crystal & system & method & remark & ³¹P Fermi contact hyperfine constant [MHz] & axial hyperfine parameter b of phosphorus-31 (with A∥ = a + 2b) [MHz] \\
\hline
cubic gallium phosphide & cadmium–cadmium complex ($\mathrm{Cd_{Ga}}$–$\mathrm{Cd_{Ga}}$), charge -1, spin 1/2, about C2v symmetry, nucleus: P with 4 Ga at 2.36 to 2.37 Å, 7.72 Å from the atom with the most spin, mean of 2 alike & r2SCAN on HSE06 geometries & the isotropic part lacks core polarization & 21.4 & 11.5 \\